First-principles data

We ran r²SCAN on the (11-20) surface of Sc4C2SbTe (P-6m2) (5.2 Å film) and found that its nearest-neighbor distance averaged over all atoms is 2.353 Å, its film thickness (nucleus to nucleus) is 4.995 Å and its minimum interatomic distance is 2.094 Å.
We ran r²SCAN on tetragonal Zr5Ag(101) (P4/mmm, No. 123) (6.1 Å slab) and found that its nearest-neighbor distance averaged over all atoms is 2.987 Å, its film thickness (nucleus to nucleus) is 4.891 Å and its minimum interatomic distance is 2.891 Å.
We ran GGA-PBEsol on a (110)-oriented film of Ti3WIr2 (approx. thickness: 9 Å, orientation: {110} (parent cubic basis), substitution: Co for outermost Ir) and found that its nearest-neighbor distance averaged over all atoms is 2.518 Å, its separation of the outermost nuclei along the surface normal is 6.466 Å and its minimum distance d_min from a substitution site to any atom in the rest of the slab is 2.337 Å.
We ran HSE on the (11-20) surface of HgGa4As4S (R3m) (4.0 Å film) and found that its nearest-neighbor distance averaged over all atoms is 2.397 Å, its film thickness (nucleus to nucleus) is 2.813 Å and its minimum interatomic distance is 2.392 Å.
When a sheet of Hf3S3Se2Te (R3) (1 layer) is calculated with HSE06+D3, the nearest-neighbor distance averaged over all atoms is 2.601 Å, the separation of the outermost nuclei along the surface normal is 3.246 Å and the lattice constant a is 6.435 Å.
When orthorhombic Sr2MgSb2(100) (Cmc21, No. 36) (4.7 Å slab) is calculated with HSE, the nearest-neighbor distance averaged over all atoms is 2.947 Å, the film thickness (nucleus to nucleus) is 2.605 Å and the minimum interatomic distance is 2.790 Å.
We ran GGA-PBEsol on a (001)-oriented film of MgTaGe (about 14 Å thick, orientation given in the ordered crystal's axes, with cadmium in place of the outermost magnesium) and found that its nearest-neighbor distance averaged over all atoms is 2.759 Å, its separation of the outermost nuclei along the surface normal is 11.53 Å and its minimum distance d_min from a substitution site to any atom in the rest of the slab is 2.817 Å.
When orthorhombic Ni5Ge(100) (Cmmm, No. 65) (5.3 Å slab) is calculated with r²SCAN, the nearest-neighbor distance averaged over all atoms is 2.413 Å, the film thickness (nucleus to nucleus) is 3.699 Å and the minimum interatomic distance is 2.385 Å.
We ran GGA-PBEsol on monoclinic Sc5ZrN6(010) (C2/m, No. 12) (9.5 Å slab) and found that its nearest-neighbor distance averaged over all atoms is 2.124 Å, its film thickness (nucleus to nucleus) is 7.695 Å and its minimum interatomic distance is 2.089 Å.
When rhombohedral Ba3SrPt3(0001) (R-3, No. 148) (12.0 Å slab) is calculated with r²SCAN, the nearest-neighbor distance averaged over all atoms is 3.066 Å, the film thickness (nucleus to nucleus) is 9.785 Å and the minimum interatomic distance is 3.059 Å.
When tetragonal Ir4CuAl5(110) (P4/mmm, No. 123) (4.2 Å slab) is calculated with r²SCAN, the nearest-neighbor distance averaged over all atoms is 2.551 Å, the film thickness (nucleus to nucleus) is 2.188 Å and the minimum interatomic distance is 2.505 Å.
When a (100)-oriented film of HfRhSi (about 13 Å thick, with zirconium in place of the outermost hafnium) is calculated with GGA-PBEsol, the nearest-neighbor distance averaged over all atoms is 2.491 Å, the separation of the outermost nuclei along the surface normal is 12.31 Å and the minimum distance d_min from a substitution site to any atom in the rest of the slab is 2.596 Å.
When the (11-20) surface of Fe2CoNi4 (R3m) (6.2 Å film) is calculated with GGA-PBEsol, the nearest-neighbor distance averaged over all atoms is 2.372 Å, the film thickness (nucleus to nucleus) is 4.931 Å and the minimum interatomic distance is 2.309 Å.
When hexagonal Co4PdNi(11-20) (P-6m2, No. 187) (5.1 Å slab) is calculated with GGA-PBEsol, the nearest-neighbor distance averaged over all atoms is 2.373 Å, the film thickness (nucleus to nucleus) is 4.262 Å and the minimum interatomic distance is 2.315 Å.
We ran r²SCAN on orthorhombic YNiGe3(100) (Cmmm, No. 65) (8.1 Å slab) and found that its nearest-neighbor distance averaged over all atoms is 2.464 Å, its film thickness (nucleus to nucleus) is 6.393 Å and its minimum interatomic distance is 2.259 Å.
When a (10-10)-oriented film of SrPt2CuSi2 (about 11 Å thick, orientation given in the ordered crystal's axes, with palladium in place of the outermost platinum) is calculated with GGA-PBEsol, the nearest-neighbor distance averaged over all atoms is 2.533 Å, the separation of the outermost nuclei along the surface normal is 9.449 Å and the minimum distance d_min from a substitution site to any atom in the rest of the slab is 2.279 Å.
When tetragonal Sc2AgGa2(100) (P4/mbm, No. 127) (10.1 Å slab) is calculated with r²SCAN, the nearest-neighbor distance averaged over all atoms is 2.699 Å, the film thickness (nucleus to nucleus) is 8.961 Å and the minimum interatomic distance is 2.526 Å.
When tetragonal Mg2Pt4Pd2B(101) (I4/mmm, No. 139) (9.3 Å slab) is calculated with r²SCAN, the nearest-neighbor distance averaged over all atoms is 2.237 Å, the film thickness (nucleus to nucleus) is 7.181 Å and the minimum interatomic distance is 2.048 Å.
When hexagonal Y2ScGa6(10-10) (P6/mmm, No. 191) (19.0 Å slab) is calculated with GGA-PBEsol, the nearest-neighbor distance averaged over all atoms is 2.647 Å, the film thickness (nucleus to nucleus) is 17.42 Å and the minimum interatomic distance is 2.422 Å.
We ran r²SCAN on the (100) surface of SrPdNiAl5 (Imm2) (10.1 Å film) and found that its nearest-neighbor distance averaged over all atoms is 2.512 Å, its film thickness (nucleus to nucleus) is 8.224 Å and its minimum interatomic distance is 2.274 Å.
We ran HSE on monoclinic In2AlP3(010) (Cm, No. 8) (6.1 Å slab) and found that its nearest-neighbor distance averaged over all atoms is 2.414 Å, its film thickness (nucleus to nucleus) is 4.553 Å and its minimum interatomic distance is 2.332 Å.
We ran GGA-PBEsol on a (100)-oriented film of AgZnVO4 (about 8 Å thick, with selenium in place of the outermost oxygen) and found that its nearest-neighbor distance averaged over all atoms is 1.933 Å, its separation of the outermost nuclei along the surface normal is 8.465 Å and its minimum distance d_min from a substitution site to any atom in the rest of the slab is 2.287 Å.
We ran r²SCAN on monoclinic WCr5(110) (C2/m, No. 12) (11.0 Å slab) and found that its nearest-neighbor distance averaged over all atoms is 2.372 Å, its film thickness (nucleus to nucleus) is 9.668 Å and its minimum interatomic distance is 2.241 Å.
We ran r²SCAN on rhombohedral La2Rh(11-20) (R-3m, No. 166) (10.6 Å slab) and found that its nearest-neighbor distance averaged over all atoms is 2.763 Å, its film thickness (nucleus to nucleus) is 8.265 Å and its minimum interatomic distance is 2.726 Å.